DFT results

Crystal, Theory, Remark, Result
"Ga_Si defect with 3 Ge and 1 Si in its coordination shell at site 1 in plane 1 of the Si0.5Ge0.5/a-Ti0.50(Si,Ge)0.50 junction (wide sample 10)", "r²SCAN (VASP, relaxed)", -, segregation energy ΔE_seg vs. bulk -0.397 eV; change in n-type Schottky barrier height 0.0981 eV; volume increase due to the dopant -0.273 Å^3
oxygen adsorbed on a single atomic layer of osmium over iridium on palladium (111) subjected to +1.5% strain, PET-MAD (a learned potential), -, adsorption energy ΔE_O at θ = 1/4 ML -3.96 eV; adsorption energy of oxygen on increasing the coverage from 1/4 to 1/2 ML -3.17 eV; oxygen adsorption energy for the coverage step from 1/2 to 1 ML -2.71 eV; O–surface stretching frequency at 1/4 ML 486 cm^-1
"Li hopping along Si⁰-Si²⁺-O at a Si(001)/SiO2 interface, model B (entry 33: Si-Si 2.37 Å, Si-O-Si 143°) at +1.0% strain with charge +1", "r²SCAN (CP2K, on a learned potential's structure)", -, E_form vs. the atom in crystalline Si and a host of equal charge -1.17 eV; reaction energy of the hop -1.51 eV
"phosphorus impurity occupying silicon site 1 in plane 3, surrounded by 4 Si, at an amorphous Co0.50Si0.50 contact on silicon (sample 3)", "r²SCAN (VASP, relaxed, k points: 4)", -, segregation energy ΔE_seg vs. bulk -0.727 eV; change in n-type Schottky barrier height -0.530 eV; volume increase due to the dopant -1.91 Å^3
reaction in which H2(H3SiO)Si–OCF3 eliminates COF2, "OrbMol (a learned potential, on PBE0 structures)", -, activation barrier 1.402 eV; energy of reaction -0.031 eV
oxidative addition of the H3Sn–I bond to GaF, ωB97M-V (PySCF), -, dissociation energy of the complex back to reactants 28.82 kJ/mol; activation barrier for insertion 81.85 kJ/mol; net energy change from reactants to products -36.78 kJ/mol
"a Σ27(115) grain boundary in Cu with S for its tight atom, in a 2-fold cell", "r²SCAN (our DFT code, on a learned potential's structure, mesh ang: 32)", -, grain boundary segregation energy per defect -0.362 eV
Ru (10-15) GB with V_Ru (tight site), "LDA (SIESTA, on a learned potential's structure, single-ζ)", -, area-specific resistance (ASR) 0.6864 fΩ m²
"single Ge hop across site 27 of non-crystalline SiO2 model G (Si⁴⁺-O-Si⁴⁺ pathway, Si-O-Si = 131°)", PET-MAD (a learned potential), -, reaction energy of the hop 0.752 eV; diffusion barrier 0.77 eV
Ru (10-13) GB + C interstitial (site #1), "LDA (SIESTA, unrelaxed, minimal basis)", -, area-specific resistance (ASR) 0.2764 fΩ m²
"a-Ti0.33(Si,Ge)0.67/Si0.5Ge0.5 contact sample #4 with Si-site As (plane 1, site #3, neighbors 2 × Ti, 2 × Ge, 2 × Si)", "PET-MAD (a learned potential, unrelaxed)", -, segregation energy ΔE_seg vs. bulk 0.0747 eV
S-doped Co Σ5(210) grain boundary (substitution at the loose site), PET-OMATPES (a learned potential), -, grain boundary segregation energy per defect -1.45 eV; boundary energy γ -0.186 J/m2; GB expansion eGB 1.75 Å
C-doped Cu Σ5(210) GB (interstitial site 1 + loose-site substitution), "r²SCAN (our DFT code, on a learned potential's structure)", -, area-specific resistance (ASR) 1.104 fΩ m²
oxidative addition of the H3C–SiH3 bond to B(OH), CCSD(T) at the basis limit, -, activation barrier for insertion 114.23 kJ/mol; net energy change from reactants to products -202.03 kJ/mol; singlet–triplet separation of the inserting reagent 299.75 kJ/mol
chemisorbed oxygen on Pd/Re(0001) capped with one monolayer of Re (-2% strain), r²SCAN (our DFT code), may be unconverged, change in surface work function upon adsorption of 1/4 ML -0.01 eV
"P dopant occupying Ge site 3 in plane 1 of an amorphous Ti0.50Ge0.50 contact to Ge (2 Ti and 3 Ge nearest neighbors, sample 1)", "r²SCAN (VASP, relaxed)", -, segregation energy ΔE_seg vs. bulk -0.838 eV; change in n-type Schottky barrier height -0.145 eV; volume increase due to the dopant -3.06 Å^3
"oxygen migration along O–Si⁴⁺–O in amorphous SiO2 under +3.0% strain (model G, site 60, Si–O–Si angles of 130° and 148°)", "HSE06 (VASP, on relaxed structures)", -, reaction energy of the hop -1.43 eV; diffusion barrier 1.74 eV
O/Pt(111) at +2% strain, BEEF-vdW (Quantum ESPRESSO), -, adsorption energy ΔE_O at θ = 1/4 ML -1.24 eV; adsorption energy of oxygen on increasing the coverage from 1/4 to 1/2 ML -0.778 eV; change in surface work function upon adsorption of 1/4 ML 0.21 eV; O–surface stretching frequency at 1/4 ML 402 cm^-1
(10-11) GB in Ru with O substituting for Ru at the site of small Voronoi volume, "PET-MAD (a learned potential, grain ang: 18, relaxed ang: 13)", -, grain boundary segregation energy per defect -1.16 eV; boundary energy γ -1.01 J/m2; GB expansion eGB 0.688 Å
"Sb for Si in plane 5 (site 1, with 3 Ge and 1 Si as neighbours) at a contact of amorphous Ti0.50(Si,Ge)0.50 on Si0.5Ge0.5, sample 13", "a tunnelling model on r²SCAN (VASP, relaxed)", -, log10(ρc [Ω·cm²]) -9.52
HF(H3SiO)Si-OH, "OrbMol (a learned potential, on PBE0 structures)", -, D(Si–O) 5.862 eV; reaction energy ΔE with a single F atom -0.964 eV
"P for Ge in plane 1 (site 4, with 2 Ti and 3 Ge as neighbours) at a contact of amorphous Ti0.50(Si,Ge)0.50 on Si0.5Ge0.5, sample 16", "a tunnelling model on r²SCAN (VASP, relaxed)", -, log10(ρc [Ω·cm²]) -8.73
Σ9(114) copper grain boundary with carbon in interstice 1 and sulfur substituted at the tight site, PET-MAD (a learned potential), -, grain boundary segregation energy per defect 0.268 eV; boundary energy γ 1.00 J/m2; GB expansion eGB 0.998 Å
"S-for-Ge substitution at plane 1, site 3 (1 Ge + 3 Si coordination) in a-Ti0.50(Si,Ge)0.50-on-Si0.5Ge0.5 contact sample 15", "PET-MAD (a learned potential, unrelaxed)", -, segregation energy ΔE_seg vs. bulk -0.831 eV